Computed values

Calculations on B2H6 adsorbed on bare Si0.5Ge0.5(100), with buckled dimers (p(2×2)) (1.22 nm² cell) with HSE06-D3(BJ)//r2SCAN+rVV10 (remark: not checked against measurements; one random arrangement of the alloy) yield an energy change on adsorption of the intact molecule (negative if bound) of -0.49 eV.
With transition-state theory on r2SCAN+rVV10, we obtain for the reaction Mo(CO)6 → Mo(CO)5* + CO* at a full inhibitor layer of iodoethane (bound by EtI → C2H4* + I* + ½ H2; 2.7 per nm²), less one molecule per cell, on clean (110) facet of W (cell footprint 1.48 nm², gas pressure set to 10 Pa) (remark: not checked against measurements; an upper limit; the inhibitors move aside, over an unknown barrier; the reference layer relaxed to a lower form; with estimated vibrations) a log10 of the reaction probability at 250 °C of 0.0.
Calculations on Si substituting for Zr in ordered Hf0.5Zr0.5O2 (Cmmm) with r2SCAN with HSE06 band edges + a polaron self-interaction correction yield a ZPL position for electron capture by a center of charge +1 of 4.30 eV, a Franck–Condon relaxation energy on electron trapping by the +1 charge state of 1.30 eV, a ⟨ħω⟩ (e⁻ capture, initial q = +1) of 55 meV, a lower bound on the electron–phonon coupling strength (Huang–Rhys S) for electron capture at defect charge +1 of 23.5, a classical CC-diagram barrier to nonradiative electron trapping by a defect of charge +1 of 1.74 eV and a PL FWHM (300 K, electron capture, initial charge +1) of 0.71 eV.
Calculations on gaseous Rh(cod) (name: (1,5-cyclooctadiene)rhodium) with ωB97M-V//ωB97X-D3(BJ) (remark: a ground state's spin is unsure) yield a Rh 4d component of the MO hosting the attached electron after geometry relaxation of the anion of 60 %, a C 2p component of the MO hosting the attached electron after geometry relaxation of the anion of 28 %, a portion of the geometry-optimised anion's extra-electron orbital falling outside the shells occupied in the free atoms of 8 % and an rms radius of the added electron's orbital at the anion equilibrium geometry of 1.8 Å.